DFT results

At the DFT-PBE level, the (100) surface of ZrO2 [Pca21] (10.6 Å film) (remark: doubtful: the cells may differ in a second way, such as a distortion that only some of them made, so their differences needn't come from the stated change) shows a γ_surf of 1.09 J m⁻². In the lab, ZrO2 (phase not stated) shows a mean surface energy of 0.6 J/m².

According to DFT-PBEsol, the (001) beta-manganese monoboride surface (6.1 Å thick layer) has a γ_surf of 3.67 J m⁻².